Computed values

| crystal | system | method | remark | result |
|---|---|---|---|---|
| bare W(110) surface | MoCl5 adsorbed on a full inhibitor layer of methanethiol (bound by MeSH → CH3S* + ½ H2; 8.1 per nm²), less one molecule per cell,, 1.48 nm² supercell | transition-state theory on r2SCAN+rVV10 | not checked against measurements; each molecule is taken to wait as the bound ion; the adsorbed precursor is ionized, so this holds only at about one per cell; the reference layer relaxed to a lower form; with estimated vibrations | Arrhenius parameter E<sub>a</sub> of molecular desorption at 400 °C 2.51 eV; log10 of the prefactor of molecular desorption in s⁻¹ at 400 °C 16.8; log10 of the first-order rate constant for molecular desorption in s⁻¹ at 250 °C -7.4; log10 of the first-order rate constant for molecular desorption in s⁻¹ at 400 °C -2.0; log10 of the first-order rate constant for molecular desorption in s⁻¹ at 550 °C 1.4 |
| bare Cu(111) surface | MoCl5 adsorbed on a full inhibitor layer of ethanol (bound by EtOH → C2H5O* + ½ H2; 4.7 per nm²), less one molecule per cell,, 1.48 nm² supercell | transition-state theory on rev-vdW-DF2//r2SCAN+rVV10 | not checked against measurements; the inhibitors move aside, over an unknown barrier; with estimated vibrations | Arrhenius parameter E<sub>a</sub> of molecular desorption at 400 °C 2.58 eV; log10 of the first-order rate constant for molecular desorption in s⁻¹ at 250 °C -7.2; log10 of the first-order rate constant for molecular desorption in s⁻¹ at 400 °C -1.7; log10 of the first-order rate constant for molecular desorption in s⁻¹ at 550 °C 1.9 |
| bare Mo(110) surface | MoOF4 adsorbed on a full inhibitor layer of (dimethylamino)trimethylsilane (bound by SiMe3(NMe2) → SiC5H14N* + ½ H2; 2.0 per nm²), 1.54 nm² supercell | transition-state theory on optB88-vdW//r2SCAN+rVV10 | not checked against measurements; the inhibitors move aside, over an unknown barrier; with estimated vibrations | Arrhenius parameter E<sub>a</sub> of molecular desorption at 400 °C 3.05 eV; log10 of the first-order rate constant for molecular desorption in s⁻¹ at 250 °C -12.2; log10 of the first-order rate constant for molecular desorption in s⁻¹ at 400 °C -5.6; log10 of the first-order rate constant for molecular desorption in s⁻¹ at 550 °C -1.5 |
| bare Ru(0001) surface | bis(ethylcyclopentadienyl)ruthenium adsorbed on a full inhibitor layer of HCOOH (bound by HCOOH → CHO2* + ½ H2; 7.6 per nm²), less one molecule per cell,, 1.57 nm² supercell | transition-state theory on optB88-vdW//r2SCAN+rVV10 | not checked against measurements; with estimated vibrations | Arrhenius parameter E<sub>a</sub> of molecular desorption at 250 °C 0.89 eV; log10 of the first-order rate constant for molecular desorption in s⁻¹ at 150 °C 7.7; log10 of the first-order rate constant for molecular desorption in s⁻¹ at 250 °C 9.7; log10 of the first-order rate constant for molecular desorption in s⁻¹ at 350 °C 11.1 |
| TiN(111) ending in a complete oxygen layer at the would-be nitrogen sites, with every third O atom bonded to H | ethanol adsorbed, 0.93 nm² supercell | transition-state theory on optB88-vdW//r2SCAN+rVV10 | not checked against measurements | Arrhenius parameter E<sub>a</sub> of molecular desorption at 250 °C 0.74 eV; log10 of the first-order rate constant for molecular desorption in s⁻¹ at 150 °C 7.9; log10 of the first-order rate constant for molecular desorption in s⁻¹ at 250 °C 9.6; log10 of the first-order rate constant for molecular desorption in s⁻¹ at 350 °C 10.7; log10 of the first-order rate constant for molecular desorption in s⁻¹ at 450 °C 11.5 |
| a-SiO<sub>2</sub> slab with 4.1 surface OH per nm² | (benzene)(1,3-cyclohexadiene)ruthenium adsorbed on a full inhibitor layer of acetic acid (bound by AcOH + OH* → C2H3O2* + H2O; 3.4 per nm²), 1.45 nm² supercell | transition-state theory on HSE06-D3(BJ)//r2SCAN+rVV10 | not checked against measurements; one patch of a glass that a learned potential made; the slab has a lower form; with estimated vibrations | Arrhenius parameter E<sub>a</sub> of molecular desorption at 250 °C 0.67 eV; log10 of the first-order rate constant for molecular desorption in s⁻¹ at 150 °C 9.8; log10 of the first-order rate constant for molecular desorption in s⁻¹ at 250 °C 11.4; log10 of the first-order rate constant for molecular desorption in s⁻¹ at 350 °C 12.4 |
| β-Si<sub>3</sub>N<sub>4</sub>(0001) surface terminated with 6.0 Si-H and 6.0 NH groups per nm² | butanethiol adsorbed, 1.50 nm² supercell | transition-state theory on HSE06-D3(BJ)//r2SCAN+rVV10 | not checked against measurements | Arrhenius parameter E<sub>a</sub> of molecular desorption at 250 °C 0.56 eV; log10 of the first-order rate constant for molecular desorption in s⁻¹ at 150 °C 9.9; log10 of the first-order rate constant for molecular desorption in s⁻¹ at 250 °C 11.2; log10 of the first-order rate constant for molecular desorption in s⁻¹ at 350 °C 12.1; log10 of the first-order rate constant for molecular desorption in s⁻¹ at 450 °C 12.7 |
| amorphous WO<sub>3</sub>, OH coverage 4.1 nm⁻² (native WOx model) | bis(cyclopentadienyl)dihydridomolybdenum adsorbed, 1.46 nm² supercell | transition-state theory on rev-vdW-DF2//r2SCAN+rVV10 | not checked against measurements; one patch of a glass that a learned potential made | Arrhenius parameter E<sub>a</sub> of molecular desorption at 250 °C 1.08 eV; log10 of the first-order rate constant for molecular desorption in s⁻¹ at 150 °C 4.7; log10 of the first-order rate constant for molecular desorption in s⁻¹ at 250 °C 7.2; log10 of the first-order rate constant for molecular desorption in s⁻¹ at 350 °C 8.8; log10 of the first-order rate constant for molecular desorption in s⁻¹ at 450 °C 10.0 |
| a-TiO<sub>2</sub> slab with 4.1 surface OH per nm² | TiCl4 adsorbed on a full inhibitor layer of bis(dimethylamino)dimethylsilane (bound by SiMe2(NMe2)2 + H* → SiC4H12N* + C2H7N; 2.0 per nm²), 1.46 nm² supercell | transition-state theory on r2SCAN+rVV10 | not checked against measurements; one patch of a glass that a learned potential made; with estimated vibrations | Arrhenius parameter E<sub>a</sub> of molecular desorption at 250 °C 0.47 eV; log10 of the prefactor of molecular desorption in s⁻¹ at 250 °C 16.2; log10 of the first-order rate constant for molecular desorption in s⁻¹ at 150 °C 10.6; log10 of the first-order rate constant for molecular desorption in s⁻¹ at 250 °C 11.7; log10 of the first-order rate constant for molecular desorption in s⁻¹ at 350 °C 12.4 |
| a-Al<sub>2</sub>O<sub>3</sub> slab with 7.2 surface OH per nm² | Mo(CO)6 adsorbed on a full inhibitor layer of hexafluoroacetylacetone (enol) (bound by Hhfac + OH* → C5HO2F6* + H2O; 2.7 per nm²), 1.11 nm² supercell | transition-state theory on r2SCAN+rVV10 | not checked against measurements; one patch of a glass that a learned potential made; the slab has a lower form; with estimated vibrations | Arrhenius parameter E<sub>a</sub> of molecular desorption at 250 °C 0.44 eV; log10 of the prefactor of molecular desorption in s⁻¹ at 250 °C 16.4; log10 of the first-order rate constant for molecular desorption in s⁻¹ at 150 °C 11.2; log10 of the first-order rate constant for molecular desorption in s⁻¹ at 250 °C 12.2; log10 of the first-order rate constant for molecular desorption in s⁻¹ at 350 °C 12.9 |
| amorphous HfO2 with 6.7 OH per nm² | HfCl4 adsorbed on a full inhibitor layer of ethanol (bound by EtOH + OH* → C2H5O* + H2O; 5.9 per nm²), less one molecule per cell,, 1.19 nm² cell | transition-state theory on HSE06-D3(BJ)//r2SCAN+rVV10 | not checked against measurements; it binds more strongly between the inhibitors; one patch of a glass that a learned potential made; rates may be too high at low temperature; with estimated vibrations | Arrhenius parameter E<sub>a</sub> of molecular desorption at 250 °C 0.70 eV; log10 of the first-order rate constant for molecular desorption in s⁻¹ at 150 °C 8.1; log10 of the first-order rate constant for molecular desorption in s⁻¹ at 250 °C 9.7; log10 of the first-order rate constant for molecular desorption in s⁻¹ at 350 °C 10.8 |
| hydroxylated ZrO<sub>2</sub>(-111) in the monoclinic phase, with 4.5 bridging OH/nm² | tetrakis(ethylmethylamido)hafnium adsorbed, 1.33 nm² supercell | transition-state theory on ωB97M-V//r2SCAN+rVV10 | not checked against measurements; includes a rearrangement of the surface | Arrhenius parameter E<sub>a</sub> of molecular desorption at 250 °C 2.48 eV; log10 of the first-order rate constant for molecular desorption in s⁻¹ at 150 °C -4.7; log10 of the first-order rate constant for molecular desorption in s⁻¹ at 250 °C 0.9; log10 of the first-order rate constant for molecular desorption in s⁻¹ at 350 °C 4.8; log10 of the first-order rate constant for molecular desorption in s⁻¹ at 450 °C 7.5 |
| dimerized Si(100)-(2×1) surface saturated with one H atom per dimer atom | (2,4-dimethylpentadienyl)(ethylcyclopentadienyl)ruthenium adsorbed, 1.18 nm² supercell | transition-state theory on ωB97M-V//r2SCAN+rVV10 | not checked against measurements; crowded by its periodic images | Arrhenius parameter E<sub>a</sub> of molecular desorption at 250 °C 0.68 eV; log10 of the first-order rate constant for molecular desorption in s⁻¹ at 150 °C 9.7; log10 of the first-order rate constant for molecular desorption in s⁻¹ at 250 °C 11.2; log10 of the first-order rate constant for molecular desorption in s⁻¹ at 350 °C 12.3; log10 of the first-order rate constant for molecular desorption in s⁻¹ at 450 °C 13.0 |
| bare NiAl(110) | MoCl5 adsorbed, 0.92 nm² cell | transition-state theory on r2SCAN+rVV10 | not checked against measurements | Arrhenius parameter E<sub>a</sub> of molecular desorption at 250 °C 3.56 eV; log10 of the prefactor of molecular desorption in s⁻¹ at 250 °C 17.8; log10 of the first-order rate constant for molecular desorption in s⁻¹ at 150 °C -24.6; log10 of the first-order rate constant for molecular desorption in s⁻¹ at 250 °C -16.5; log10 of the first-order rate constant for molecular desorption in s⁻¹ at 350 °C -11.0; log10 of the first-order rate constant for molecular desorption in s⁻¹ at 450 °C -7.1 |
| bare Co(0001) surface | MoCl5 adsorbed on a full inhibitor layer of (dimethylamino)trimethylsilane (bound by SiMe3(NMe2) → SiC5H14N* + ½ H2; 2.0 per nm²), less one molecule per cell,, 1.47 nm² supercell | transition-state theory on r2SCAN+rVV10 | not checked against measurements; with estimated vibrations | Arrhenius parameter E<sub>a</sub> of molecular desorption at 400 °C 5.11 eV; log10 of the prefactor of molecular desorption in s⁻¹ at 400 °C 17.9; log10 of the first-order rate constant for molecular desorption in s⁻¹ at 250 °C -31.4; log10 of the first-order rate constant for molecular desorption in s⁻¹ at 400 °C -20.4; log10 of the first-order rate constant for molecular desorption in s⁻¹ at 550 °C -13.4 |
| a-Ta<sub>2</sub>O<sub>5</sub> slab with 4.7 surface OH per nm² | MoO2Cl2 adsorbed, 1.27 nm² supercell | transition-state theory on r2SCAN+rVV10 | not checked against measurements; includes a surface proton's move; one patch of a glass that a learned potential made; the slab has a lower form | Arrhenius parameter E<sub>a</sub> of molecular desorption at 250 °C 1.69 eV; log10 of the prefactor of molecular desorption in s⁻¹ at 250 °C 18.7; log10 of the first-order rate constant for molecular desorption in s⁻¹ at 150 °C -1.5; log10 of the first-order rate constant for molecular desorption in s⁻¹ at 250 °C 2.4; log10 of the first-order rate constant for molecular desorption in s⁻¹ at 350 °C 5.0; log10 of the first-order rate constant for molecular desorption in s⁻¹ at 450 °C 6.8 |